Task: estimate the r²SCAN result for Cd2SbBr (R-3m).
Answer: formation energy per atom -0.4 eV atom⁻¹

Task: estimate the r2SCAN+rVV10 result for BaPb3Al2Ta2O12 (I4mm).
Answer: average volume per atom 12 Å3/atom